DFT results

- zinc-blende ZnSe in F-43m, substitutional Sb impurity at the Zn site, [defect] = 1×10²⁰ cm⁻³, q = +1, ignoring scattering from mobile carriers: r²SCAN + T-matrix and Boltzmann transport (remark: this method missed its lab check on dopants that give free carriers; the defect's scattering is probably a little low) phonon heat conductivity at a temperature of 200 K 12.9 W/m-K, phonon heat conductivity at a temperature of 400 K 7.48 W/m-K, phonon heat conductivity at a temperature of 600 K 5.18 W/m-K
- β-silicon carbide, substitutional W impurity at the Si site, neutral defect with 2 unpaired electrons, concentration 1 × 10²⁰ cm⁻³: r²SCAN + T-matrix and Boltzmann transport (remark: this method missed its lab check; leaves out scattering by the defect's spin or reorientation) phonon heat conductivity at a temperature of 200 K 216 W/m-K, phonon heat conductivity at a temperature of 400 K 151 W/m-K, phonon heat conductivity at a temperature of 600 K 114 W/m-K
- c-indium oxide, interstitial Si atom, [defect] = 1×10²⁰ cm⁻³, q = +4, ignoring scattering from mobile carriers: r²SCAN + T-matrix and Boltzmann transport (remark: this method missed its lab check on dopants that give free carriers; the defect's scattering is probably a little low) phonon heat conductivity at a temperature of 200 K 12.1 W/m-K, phonon heat conductivity at a temperature of 400 K 6.83 W/m-K, phonon heat conductivity at a temperature of 600 K 5.01 W/m-K
- rutile SnO2 in P42/mnm, C on O's site, charge -1, 1 unpaired electron, no free-carrier scattering, 1e20 defects/cm³, averaged over directions: r²SCAN + T-matrix and Boltzmann transport (remark: this method missed its lab check on dopants that give free carriers; the defect's scattering is probably a little low; leaves out scattering by the defect's spin or reorientation) phonon heat conductivity at a temperature of 200 K 68.3 W/m-K, phonon heat conductivity at a temperature of 400 K 30.8 W/m-K, phonon heat conductivity at a temperature of 600 K 19.8 W/m-K
- zinc-blende GaP in F-43m, interstitial B, charge +1, no free-carrier scattering, 1e20 defects/cm³: r²SCAN + T-matrix and Boltzmann transport (remark: this method missed its lab check on dopants that give free carriers; the defect's scattering is probably a little low) phonon heat conductivity at a temperature of 200 K 41.0 W/m-K, phonon heat conductivity at a temperature of 400 K 23.4 W/m-K, phonon heat conductivity at a temperature of 600 K 17.0 W/m-K
- alpha-Al2O3 in R-3c, interstitial F, charge +1, no free-carrier scattering, 1e20 defects/cm³, averaged over directions: PBEsol (partly with r²SCAN force constants) + T-matrix and Boltzmann transport (remark: the same calculation in r2SCAN missed its lab check on dopants that give free carriers; the defect's scattering is probably a little low; may not be converged in the phonon mesh) phonon heat conductivity at a temperature of 200 K 44.9 W/m-K, phonon heat conductivity at a temperature of 400 K 20.7 W/m-K, phonon heat conductivity at a temperature of 600 K 14.1 W/m-K
- cubic aluminum antimonide in F-43m, substitutional Mn impurity at the Al site, charge state -1, 5 unpaired electrons, free-carrier scattering neglected, defect concentration 1 × 10²⁰ cm⁻³: PBEsol (partly with r²SCAN force constants) + T-matrix and Boltzmann transport (remark: the same calculation in r2SCAN missed its lab check on dopants that give free carriers; the defect's scattering is probably a little low; leaves out scattering by the defect's spin or reorientation) phonon heat conductivity at a temperature of 200 K 34.3 W/m-K, phonon heat conductivity at a temperature of 400 K 18.5 W/m-K, phonon heat conductivity at a temperature of 600 K 12.5 W/m-K
- wurtzite aluminum nitride in P6_3mc, interstitial As atom, charge state 0, 1 unpaired electron, defect density 1e20 cm⁻³, isotropic average: r²SCAN + T-matrix and Boltzmann transport (remark: this method missed its lab check; leaves out scattering by the defect's spin or reorientation) phonon heat conductivity at a temperature of 200 K 136 W/m-K, phonon heat conductivity at a temperature of 400 K 83.0 W/m-K, phonon heat conductivity at a temperature of 600 K 62.9 W/m-K
- wurtzite GaN in P63mc, Co on Ga's site, charge +2, no free-carrier scattering, 1e20 defects/cm³, averaged over directions: HSE06 (partly with r²SCAN force constants) + T-matrix and Boltzmann transport (remark: the same calculation in r2SCAN missed its lab check on dopants that give free carriers; the defect's scattering is probably a little low; the change in the bonds probably reaches beyond the atoms calculated; from a small supercell, whose images affect the defect strongly) phonon heat conductivity at a temperature of 200 K 265 W/m-K, phonon heat conductivity at a temperature of 400 K 117 W/m-K, phonon heat conductivity at a temperature of 600 K 77.6 W/m-K
- zinc-blende ZnTe, substitutional As impurity at the Zn site, [defect] = 1×10²⁰ cm⁻³, q = +1, ignoring scattering from mobile carriers: r²SCAN + T-matrix and Boltzmann transport (remark: this method missed its lab check on dopants that give free carriers; the defect's scattering is probably a little low) phonon heat conductivity at a temperature of 200 K 12.0 W/m-K, phonon heat conductivity at a temperature of 400 K 7.00 W/m-K, phonon heat conductivity at a temperature of 600 K 4.89 W/m-K
- diamond-cubic germanium, interstitial B atom, [defect] = 1×10²⁰ cm⁻³, q = -1, ignoring scattering from mobile carriers: r²SCAN + T-matrix and Boltzmann transport (remark: this method missed its lab check on dopants that give free carriers; rough, as its electronic state depends on the k-points) phonon heat conductivity at a temperature of 200 K 37.6 W/m-K, phonon heat conductivity at a temperature of 400 K 23.1 W/m-K, phonon heat conductivity at a temperature of 600 K 17.0 W/m-K
- alpha-gallium oxide in R-3c, substitutional Cr impurity at the Ga site, neutral charge state, spin moment 3 μB, defect density 1×10²⁰ cm⁻³, orientationally averaged: PBEsol (partly with r²SCAN force constants) + T-matrix and Boltzmann transport (remark: the same calculation in r2SCAN missed its lab check; leaves out scattering by the defect's spin or reorientation) phonon heat conductivity at a temperature of 200 K 25.4 W/m-K, phonon heat conductivity at a temperature of 400 K 10.7 W/m-K, phonon heat conductivity at a temperature of 600 K 6.99 W/m-K
- ZnInGaO4 in R3m, Pb on Ga's site, ordered model, charge +1, no free-carrier scattering, 1e20 defects/cm³, averaged over directions: PBEsol (partly with r²SCAN force constants) + T-matrix and Boltzmann transport (remark: the same calculation in r2SCAN missed its lab check on dopants that give free carriers; the defect's scattering is probably a little low; the real, disordered material conducts heat much less well) phonon heat conductivity at a temperature of 200 K 27.0 W/m-K, phonon heat conductivity at a temperature of 400 K 12.9 W/m-K, phonon heat conductivity at a temperature of 600 K 8.61 W/m-K
- zinc-blende GaAs in F-43m, Ti on Ga's site, charge -1, 2 unpaired electrons, no free-carrier scattering, 1e20 defects/cm³: PBEsol (partly with r²SCAN force constants) + T-matrix and Boltzmann transport (remark: the same calculation in r2SCAN missed its lab check on dopants that give free carriers; the defect's scattering is probably a little low; leaves out scattering by the defect's spin or reorientation; from a small supercell, whose images affect the defect strongly; the force constants are rough; sensitive to a small gap between the defect's levels) phonon heat conductivity at a temperature of 200 K 31.6 W/m-K, phonon heat conductivity at a temperature of 400 K 17.2 W/m-K, phonon heat conductivity at a temperature of 600 K 11.8 W/m-K